Computed values

Compound & System & Functional & Remark & Result \\
\hline
amorphous ternary oxide containing indium and gallium in a mole ratio of 1 to 2 & Ga atom (bonded to 4 O at 1.85 to 1.86 Å), melt-quench model no. 8, without defects & r2SCAN with semicore states & such values missed their lab check; a learned potential made the glass & ⁷¹Ga C_Q -7.9 MHz \\
amorphous ternary oxide containing gallium and zinc in a mole ratio of 2 to 1 & Ga atom (bonded to 4 O; 3.76 Å from the defect) at an O vacancy holding one H (charge -1; as H on metal; the missing O was bonded to 2 Ga and 1 Zn; nearest metals Ga at 1.6 Å, Zn at 1.8 Å, Ga at 3.1 Å, Zn at 3.4 Å and Ga at 3.5 Å) & DFT-r2SCAN & such values missed their lab check; a learned potential made the glass; metals trap two of the electrons & ⁷¹Ga C_Q -7.6 MHz; quadrupolar asymmetry 0.23 \\
amorphous ternary oxide containing gallium and zinc in a mole ratio of 1 to 5 & Ga atom (bonded to 4 O at 1.81 to 1.94 Å), melt-quench model no. 4, without defects & LAK on r2SCAN geometries & such values missed their lab check; a learned potential made the glass & ⁷¹Ga C_Q 21.1 MHz \\
amorphous In-Ga-Zn oxide (In:Ga:Zn = 1:3:6) & Ga atom (bonded to 4 O; 3.43 Å from the defect) at an O vacancy (charge 0; the missing O was bonded to 1 Ga and 3 Zn; nearest metals Zn at 1.5 Å, Ga at 2.2 Å, Zn at 2.4 Å, Zn at 2.6 Å and Ga at 3.1 Å) & LAK on r2SCAN geometries & such values missed their lab check; a learned potential made the glass; it may ionize in a larger cell & ⁷¹Ga C_Q -14.0 MHz \\